Simulation summary

compound  space group  method  calculated min. direct gap (incl. SOC) [eV]  measured
Na2MgPo2  Ibam  r2SCAN+rVV10  1.04  -
Na3Bi2ScO6  C2/m  r²SCAN  1.84  -
Sr4BiSbO  Cmcm  r2SCAN+rVV10  1.03  -
SnP2O6  P21/c  r2SCAN+rVV10  4.84  -
TlCd2InF8  P2/m  r²SCAN  3.26  -
K2IBr  Pmmn  r2SCAN+rVV10  4.22  -
C2H8I6N4S2  C2/c  r2SCAN+rVV10  1.96  -
Bi2SbS4I  C2/m  r2SCAN+rVV10  0.52  -
CsAlTe3  P21/c  r2SCAN+rVV10  1.65  -
Li6BiSb  R-3m  r²SCAN  1.23  -
Ba2UO2N2  I4/mmm  r²SCAN  0.95  -
YSb5O12  R-3m  r²SCAN  4.10  -
YTaPd2Sn2  Pmn21  r²SCAN  0.55  -
SrCaBiSbO6  P222  r²SCAN  2.72  -
Ta3Sb(PO4)6  R3  r²SCAN  2.63  -
Hg7P6Br4  P21/c  r²SCAN  1.93  -
AgPbBiF6  P-31c  r²SCAN  3.17  -
Ba2TeSe  R-3m  r2SCAN+rVV10  2.10  -
PbScO2F  P4mm  r²SCAN  2.93  -
Tl2CaP4O12  I-4  r²SCAN  4.80  -
ZrTiIr2Sb2  Pm  r²SCAN  1.15  -
Ba2AgBi  Fm-3m  r2SCAN+rVV10  0.63  -
NaSbO3  Fd-3m  r²SCAN  2.69  NaSbO3 (ilmenite, R-3): band gap = 3.6 eV
Rb3SrPb2F9  P-3m1  r²SCAN  3.67  -